compound; system; functional; remark; charge transition level ε(-1/-2) relative to the VBM at -2% biaxial strain in the (001) plane, most favorable defect orientation [eV]
GaAs; Se-vacancy pair (Se_As–Va_Ga), ground-state configuration in each charge state; HSE; it may have changed its form; 0.479